DFT results

DFT-r2SCAN predicts that monoclinic Ag2CaCl4 [C2/m] has a Voigt–Reuss–Hill shear modulus of 7.14 GPa, a modulus of elasticity (Hill average) of 19.58 GPa, a Poisson's ratio νH in the Hill approximation of 0.371, a longitudinal sound velocity vl (polycrystalline) of 3.089 km/s and a speed of sound (shear waves, polycrystal) of 1.399 km/s.
DFT-PBEsol gives orthorhombic ZnBe2S2Se [C222] a Voigt–Reuss–Hill shear modulus of 55.29 GPa, a modulus of elasticity (Hill average) of 138.4 GPa, a Poisson's ratio νH in the Hill approximation of 0.251, a longitudinal sound velocity vl (polycrystalline) of 6.376 km/s and a speed of sound (shear waves, polycrystal) of 3.675 km/s.
PET-OMat-S (machine-learned potential) predicts that Co2CuIn2 [I4/mmm] has a Voigt–Reuss–Hill shear modulus of 29.03 GPa, a modulus of elasticity (Hill average) of 79.52 GPa, a Poisson's ratio νH in the Hill approximation of 0.370, a longitudinal sound velocity vl (polycrystalline) of 3.966 km/s, a speed of sound (shear waves, polycrystal) of 1.804 km/s and a ΘD (elastic) of 243.9 K.
PET-OMat-S+D3(BJ) (machine-learned potential) predicts that trigonal Cd3Zn3SSe5 [P3m1] has a Voigt–Reuss–Hill shear modulus of 18.80 GPa, a modulus of elasticity (Hill average) of 50.68 GPa, a stiffness matrix element C11 of 77.98 GPa, a stiffness matrix element C12 of 43.38 GPa, a stiffness matrix element C13 of 38.51 GPa and a stiffness matrix element C33 of 105.7 GPa.
PET-OMAD-S+D3(BJ) (machine-learned potential) predicts that In2Ga2BAs5 [C2] has a Voigt–Reuss–Hill shear modulus of 34.18 GPa, a modulus of elasticity (Hill average) of 88.63 GPa, a max. Γ phonon freq. (computed cell) of 536.7 cm^-1, an energy per atom referenced to the I-4m2 atomic arrangement of -0.519 meV/atom, a Poisson's ratio νH in the Hill approximation of 0.296 and a Vickers hardness predicted by an empirical model of 5.162 GPa.
PET-OMat-S (machine-learned potential) predicts that rhombohedral Mg2CoCuO6 [R3] has a Voigt–Reuss–Hill shear modulus of 60.39 GPa, a modulus of elasticity (Hill average) of 159.9 GPa, a stiffness matrix element C11 of 247.8 GPa, a stiffness matrix element C12 of 127.2 GPa, a stiffness matrix element C13 of 100.9 GPa and a stiffness matrix element C33 of 215.7 GPa.
PET-OMat-S (machine-learned potential) predicts that Co4NiCu [P3m1] has a Voigt–Reuss–Hill shear modulus of 81.65 GPa, a modulus of elasticity (Hill average) of 211.9 GPa, a stiffness matrix element C11 of 302.5 GPa, a stiffness matrix element C12 of 135.2 GPa, a stiffness matrix element C13 of 91.39 GPa and a stiffness matrix element C33 of 327.1 GPa.
DFT-r2SCAN predicts that monoclinic MgIn2Se2Te2 [C2] has a Voigt–Reuss–Hill shear modulus of 14.59 GPa, a modulus of elasticity (Hill average) of 37.24 GPa, a Poisson's ratio νH in the Hill approximation of 0.276, a longitudinal sound velocity vl (polycrystalline) of 3.117 km/s and a speed of sound (shear waves, polycrystal) of 1.733 km/s.
SevenNet-0 (machine-learned potential) predicts that orthorhombic Sr4AuAg3 [Pmm2] has a Voigt–Reuss–Hill shear modulus of 11.73 GPa, a modulus of elasticity (Hill average) of 31.08 GPa, a Poisson's ratio νH in the Hill approximation of 0.325, a longitudinal sound velocity vl (polycrystalline) of 2.825 km/s, a speed of sound (shear waves, polycrystal) of 1.438 km/s and a ΘD (elastic) of 151.3 K.
PET-OMat-S (machine-learned potential) gives V2Co3 [Cmcm] a Voigt–Reuss–Hill shear modulus of 56.28 GPa, a modulus of elasticity (Hill average) of 154.0 GPa, a Poisson's ratio νH in the Hill approximation of 0.368, a longitudinal sound velocity vl (polycrystalline) of 5.806 km/s, a speed of sound (shear waves, polycrystal) of 2.650 km/s and a ΘD (elastic) of 393.4 K.
PET-OMat-S (machine-learned potential) predicts that HfPd2 [I4/mmm] has a Voigt–Reuss–Hill shear modulus of 43.57 GPa, a modulus of elasticity (Hill average) of 119.4 GPa, a stiffness matrix element C11 of 184.0 GPa, a stiffness matrix element C12 of 161.0 GPa, a stiffness matrix element C13 of 115.3 GPa and a stiffness matrix element C33 of 223.0 GPa.
PET-OMat-S (machine-learned potential) gives rhombohedral Ti4AlC2N3 [R3m] a Voigt–Reuss–Hill shear modulus of 167.8 GPa, a modulus of elasticity (Hill average) of 411.1 GPa, a stiffness matrix element C11 of 470.5 GPa, a stiffness matrix element C12 of 138.1 GPa, a stiffness matrix element C13 of 132.7 GPa and a stiffness matrix element C33 of 498.1 GPa.
PET-OMAD-S (machine-learned potential) predicts that cubic Pt7Ge [Fm-3m] has a Voigt–Reuss–Hill shear modulus of 50.13 GPa, a modulus of elasticity (Hill average) of 141.0 GPa, a stiffness matrix element C11 of 293.8 GPa, a stiffness matrix element C12 of 231.0 GPa, a stiffness matrix element C44 of 68.60 GPa and a Poisson's ratio νH in the Hill approximation of 0.407.
MACE-MPA-0 (machine-learned potential) gives HfZrO4 [Pm] a Voigt–Reuss–Hill shear modulus of 85.94 GPa, a modulus of elasticity (Hill average) of 228.4 GPa, a Poisson's ratio νH in the Hill approximation of 0.329, a longitudinal sound velocity vl (polycrystalline) of 6.495 km/s, a speed of sound (shear waves, polycrystal) of 3.279 km/s and a ΘD (elastic) of 484.1 K.
EAM (force field) gives Co7Ni2Cu [P3m1] a Voigt–Reuss–Hill shear modulus of 67.48 GPa, a modulus of elasticity (Hill average) of 179.3 GPa, a stiffness matrix element C11 of 269.9 GPa, a stiffness matrix element C12 of 148.5 GPa, a stiffness matrix element C13 of 103.7 GPa and a stiffness matrix element C33 of 316.5 GPa.
PET-OMat-S+D3(BJ) (machine-learned potential) gives monoclinic ordered InGaS2.5Se0.5 [C2] a Voigt–Reuss–Hill shear modulus of 22.32 GPa, a modulus of elasticity (Hill average) of 61.16 GPa, a Poisson's ratio νH in the Hill approximation of 0.370, a longitudinal sound velocity vl (polycrystalline) of 4.713 km/s, a speed of sound (shear waves, polycrystal) of 2.139 km/s and a ΘD (elastic) of 261.4 K.
PET-MAD-S 1.6 (machine-learned potential) gives rhombohedral LiAg2InCl6 [R3] a Voigt–Reuss–Hill shear modulus of 10.25 GPa, a modulus of elasticity (Hill average) of 27.65 GPa, a stiffness matrix element C11 of 51.20 GPa, a stiffness matrix element C12 of 30.23 GPa, a stiffness matrix element C13 of 19.43 GPa and a stiffness matrix element C33 of 39.91 GPa.
SevenNet-0 (machine-learned potential) gives Zr2Ag2Mg3Sn [Fmmm] a Voigt–Reuss–Hill shear modulus of 22.72 GPa, a modulus of elasticity (Hill average) of 62.06 GPa, a Poisson's ratio νH in the Hill approximation of 0.366, a longitudinal sound velocity vl (polycrystalline) of 4.264 km/s, a speed of sound (shear waves, polycrystal) of 1.961 km/s and a ΘD (elastic) of 239.5 K.
MACE-MPA-0 (machine-learned potential) gives cubic PdCu4Ag [F-43m] a Voigt–Reuss–Hill shear modulus of 48.85 GPa, a modulus of elasticity (Hill average) of 128.8 GPa, a stiffness matrix element C11 of 169.7 GPa, a stiffness matrix element C12 of 92.29 GPa, a stiffness matrix element C44 of 57.09 GPa and a Poisson's ratio νH in the Hill approximation of 0.318.
rVV10 gives triclinic C8H9N3O2Se2 [P-1] a Voigt–Reuss–Hill shear modulus of 6.59 GPa, a modulus of elasticity (Hill average) of 17.30 GPa and a Poisson's ratio νH in the Hill approximation of 0.314.
SevenNet-l3i5 (machine-learned potential) gives YSc5AlN7 [R3m] a Voigt–Reuss–Hill shear modulus of 110.0 GPa, a modulus of elasticity (Hill average) of 276.3 GPa, a stiffness matrix element C11 of 332.4 GPa, a stiffness matrix element C12 of 124.7 GPa, a stiffness matrix element C13 of 98.13 GPa and a stiffness matrix element C33 of 388.3 GPa.
MACE-MPA-0 (machine-learned potential) gives CdGa2O4 [P-42m] a Voigt–Reuss–Hill shear modulus of 34.00 GPa, a modulus of elasticity (Hill average) of 89.60 GPa, a stiffness matrix element C11 of 108.2 GPa, a stiffness matrix element C12 of 80.14 GPa, a stiffness matrix element C13 of 58.29 GPa and a stiffness matrix element C33 of 126.8 GPa.
MACE-MPA-0 (machine-learned potential) gives tetragonal Ni4Cd3Al [I4/mmm] a Voigt–Reuss–Hill shear modulus of 33.92 GPa, a modulus of elasticity (Hill average) of 92.76 GPa, a stiffness matrix element C11 of 187.9 GPa, a stiffness matrix element C12 of 49.04 GPa, a stiffness matrix element C13 of 110.6 GPa and a stiffness matrix element C33 of 133.6 GPa.
DFT-PBEsol gives rhombohedral LuSbO3 [R3m] a Voigt–Reuss–Hill shear modulus of 27.43 GPa, a modulus of elasticity (Hill average) of 73.44 GPa, a max. Γ phonon freq. (computed cell) of 704.5 cm^-1, a Poisson's ratio νH in the Hill approximation of 0.339, a longitudinal sound velocity vl (polycrystalline) of 4.032 km/s and a speed of sound (shear waves, polycrystal) of 1.991 km/s.